DFT results

| compound | space group | system | theory | remark | result |
|---|---|---|---|---|---|
| Ni2Cu2Al3 | I4mm | -1.2% biaxial strain parallel to (001) | rev-vdW-DF2 | - | calculated E_gap 0.00 eV |
| MgHg2ZnTe4 | P-4m2 | - | HSE06 | - | mass per unit volume 6.247 g cm⁻³; mean nearest-neighbor separation 2.763 Å; lattice parameter a 4.550 Å; unit-cell parameter c 12.86 Å; mean Mg-site bond distance (CN = 4) 2.788 Å |
| Ta3WC4 | Pm-3m | - | PBEsol | - | average volume per atom 10.7 Å^3/atom |
| SrWO4 | I4_1/amd | fixed BaWO4 cell | DD-r2SCANH | - | calculated E_gap 8.07 eV |
| scheelite-type BaWO4 | I4_1/a | -1.5% biaxial strain parallel to (001) | r²SCAN | - | calculated minimum direct band gap 5.217 eV |
| YTi2Al4 | I4/mmm | - | LDA | - | calculated E_gap 0.00 eV |
| hexagonal SrNiO3 | - | - | PBEsol | doubtful: two programs disagree under PBEsol | power reflection coefficient at 589 nm 40.04 %; extinction coefficient at 589 nm 1.545; refractive index at 193 nm 1.128 |
| Ta4Mo3W | P4/mmm | - | PET-OMAD-S (machine-learned potential) | - | formation energy -0.15 eV atom⁻¹ |
| CaSeO3 | P2_1/c | +1.5% biaxial strain in (010), no Poisson relaxation | r²SCAN | - | mean nearest-neighbor separation 1.843 Å; shortest bond length from O to its first coordination sphere 1.702 Å; longest O bond length in the first coordination shell 1.726 Å |
| Li3MgGa4 | P-4m2 | - | PET-OMAD-S (machine-learned potential) | - | lowest Γ-point phonon frequency excluding acoustic modes (imaginary reported as negative) -91.76 1/cm |
| MgWN2 | P6_3/mmc | +2% biaxial strain parallel to (0001) | PBEsol | - | calculated minimum direct band gap 1.615 eV |
| P4SO6 | P2_1/c | pressure: 3 GPa | LDA | - | me* 1.21 m_0 |
| Po3P2 | R-3m | - | LDA | - | average volume per atom 27.0 Å^3/atom |
| Zn3SnHg2S6 | P1 | -3.6% uniaxial deformation along [100], cell otherwise fixed | HSE06 | - | mean nearest-neighbor separation 2.384 Å; shortest bond length from Sn to its first coordination sphere 2.702 Å; longest Sn bond length in the first coordination shell 2.861 Å |
| CrRh4 | I4/m | -3% biaxial strain in (001), no Poisson relaxation | MACE-MPA-0 (machine-learned potential) | - | E_strain 50.53 meV per atom; average in-plane normal stress (+ tensile, − compressive) -21.32 GPa |
| TiNb6In | Amm2 | pressure: 1.5 GPa | r²SCAN | - | average volume per atom 18.1 Å^3/atom |